intermetallic Ba5Ga2Bi (No. 140)
functional: r2SCAN
field gradient Vzz (Ga): -3.28 ×10²¹ V/m²
field gradient's asymmetry (Ga): 0.89
quadrupole coupling size (Ga): 13.6 MHz
highest NQR line (Ga): 7.62 MHz
field gradient Vzz (Bi): 13.1 ×10²¹ V/m²
field gradient's asymmetry (Bi): 0.00

titanium tantalum germanide (Ti2Ta3Ge3) (No. 193)
functional: r2SCAN
energy of formation: -0.5 eV per atom